Calculated properties

## Ag2SiS3 in P2_1/c, No. 14
PBEsol results
average volume per atom: 20.5 Å^3/atom

## SnCoAg2S4 in I-4, No. 82, +1% (001) biaxial strain
HSEsol results
maximum local spin moment: 2.510 μ_B

## Mg5SSeTe3 in R3m
PBEsol results
hole effective mass mh* harmonically averaged over directions: 0.497 m0

## CoRuV6 in Pm-3, No. 200
BEEF-vdW results
average volume per atom: 13.1 Å^3/atom

## Ga2NiS4 in C2/m, No. 12, -3% (001) biaxial strain
HSE06+D3(BJ) results
net spin moment: 0.00 μB/atom

## BiLiBa in P6_3/mmc, No. 194, shear strain of +5.4% between the [0001] and [1-100] directions
GLLB-SC results
hole effective mass mh* harmonically averaged over directions: 0.204 m0

## Ti3MoRu3Co in P4mm
LDA results
net spin moment: 0.09 μB/atom

## Ti3MnO8 in R-3m, No. 166
rev-vdW-DF2 results
E_form: -2.75 eV atom⁻¹